Cu2BeSiO4 (Pc) by DFT (r2SCAN) => formation energy -1.92 eV per atom
CrMnSi₄ (C222) by DFT (r2SCAN) => atomic volume 11.6 Å3/atom
K2Zn3Sn2Sb6 (I-4) by hybrid DFT (HSE06) => theoretical Eg (direct) 0.83 eV
scheelite-type SrCrO₄ by DFT (r2SCAN) => shear modulus 32.3 GPa, E 85 GPa